Simulation summary

According to DFT-HSE06, the (110) face of chalcopyrite lithium aluminum telluride (15.7 Å slab) has a computed electronic band gap of 2.92 eV.